formula  symmetry  system  theory  remark  result
YScPt2Ag2  Pm, No. 6  -  PBEsol  -  electronic DOS in a window of about ±0.4 eV centered on the Fermi energy 0.501 states/eV per atom; mixing energy relative to YPtAg and ScPtAg in the Cmcm structure 19.82 meV/atom
Mo6PtAl  P-4m2  neutral Mo-on-Al antisite, 32-atom cell, from the pure elements  r²SCAN+D3(BJ)-ATM  -  E_form 1.38 eV
GaAlTeS  P3m1, No. 156  -  rev-vdW-DF2  -  volume 26.2 Å³/atom
Fe3Co2Ni3 (110) surface  P4mm, No. 99  5.2 Å thick film  r2SCAN  -  surface energy γ 2.48 J/m2
Ca2LaNbO6  R3, No. 146  Ta incorporated on the Nb sublattice, 1/4 substitution  r2SCAN  -  cell parameter a 5.771 Å; c lattice constant 14.97 Å; mean dopant–neighbour distance over the 6 closest atoms 2.013 Å; volume change per atom 0.004 %
Hf5Te4 (110) surface  I4/m, No. 87  22.5 Å thick film  HSE06  doubtful: it includes the strain energy of another functional's geometry  surface energy γ 0.53 J/m2
Ti4CO5 (100) surface  C2/m, No. 12  18.3 Å thick film  HSE06  -  electronic DOS in a window of about ±0.2 eV centered on the Fermi energy 0.185 states/eV per atom
MoPd2Au2  P-3m1, No. 164  -  EAM (force field)  -  volume 16.2 Å³/atom
WPt5 (10-10) surface  R32, No. 155  8.3 Å thick film  HSE06  doubtful: it includes the strain energy of another functional's geometry  surface energy γ 2.21 J/m2
La2Zr2GeO9  C2/m, No. 12  neutral Ge antisite on the Zr site (site 1 of 2), 28-atom supercell, elemental reference states  r²SCAN+rVV10  -  E_form 5.22 eV
Pt7Ge  Fm-3m, No. 225  -  LDA  -  electronic DOS in a window of about ±0.4 eV centered on the Fermi energy 0.968 states/eV per atom
CaTeO4  I4_1/a, No. 88  neutral O monovacancy, 24-atom supercell, elemental reference states  PBEsol  -  E_form 0.99 eV
PtNiCu3 (110) surface  Imm2, No. 44  4.2 Å thick film  r2SCAN  -  electronic DOS in a window of about ±0.2 eV centered on the Fermi energy 0.864 states/eV per atom
ilmenite-type CuVO3  R-3, No. 148  Ru incorporated on the Cu sublattice, 1/8 substitution  r²SCAN+D3(BJ)-ATM  -  total spin moment m_s of the cell 1 μB; largest atomic spin magnetic moment 0.528 μB
Cd2HgTe3  P3m1  neutral Hg vacancy (site 1 of 2), 36-atom cell, from the pure elements  PBEsol  doubtful  E_form 1.68 eV
Pd8Cu2In  C2/m, No. 12  -  HSE06  doubtful: it includes the strain energy of another functional's geometry  formation energy per atom -0.32 eV atom⁻¹